First-principles data

[r²SCAN] trigonal Ac3 Li1 O9 Ti2 (P3̄m1, no. 164): electron band mass = 1.50 m_e